{"formula": "HfO2", "sg": "Pca21", "case": "Si on Hf's site, net spin 1 μB at charge -1 and 0 μB at charge -2", "xc": "HISS", "remark": "this method missed its lab check", "(-/2-) charge transition level above the VBM [eV]": 5.88, "(-/2-) charge transition level below the CBM [eV]": 1.09}
{"formula": "CO at the S site of a free-standing CdI2-type (1T) HfS2 monolayer", "xc": "dielectric-dependent range-separated hybrid r2SCAN", "remark": "the same atoms are lower as another defect; such values missed their lab check", "(2+/0) charge transition level above the VBM [eV]": 1.47, "(2+/0) charge transition level below the CBM [eV]": 1.59, "absolute (+2/0) transition level (vacuum level = 0) [eV]": -6.03}